Simulation summary

Formula	Symmetry	System	Functional	Result
TaNb3W2C3	P3m1	neutral Nb-on-Ta antisite, 36-atom cell, from the pure elements	DFT-r2SCAN	defect formation energy 0.16 eV
Mg3Se2Te	Cc, #9	Sb-on-Te substitution, substitution level 1/8	SevenNet-l3i5 (machine-learned potential)	ΔE_sub 1.39 eV